Calculated properties

crystal  symmetry  case  functional  calculated bandgap energy [eV]
GeH2ClI  Pna2_1  at 2 GPa  HSE06+D3  4.4
Ta2CoIrGe2  Pmc2_1  +1.2% biaxial strain in the (100) plane  WC  0.0